DFT results

When the reaction Se-Se + CH3OH → Se-OCH3 + H-Se of one molecule with one Se-Se bond in amorphous-phase GeSe2 (at one 2.35 Å bond picked as typical, with the attacked Se bonded to 1 Se and 1 Ge, and the leaving Se to 1 Se and 1 Ge at an angle of 97° to the bond, in the product) is calculated with r2SCAN+rVV10 (remark: a learned potential made the glass), the Se(attacked)–Se(leaving) distance is 2.92 Å, the d(Se–O) between the attacked atom and the O from the molecule is 1.83 Å, the distance d(O–H) between the molecule's O and the H being transferred is 5.68 Å and the separation between the departing selenium and the hydrogen being transferred is 1.50 Å.